Computed values

According to r2SCAN+rVV10, TeEt2 adsorbed on α-cristobalite SiO2(101) with 4.9 single silanols per nm² (molecularly adsorbed at 0.61 per nm²) has a minimum nonbonded Te(ads)···H(surf) distance of 2.48 Å.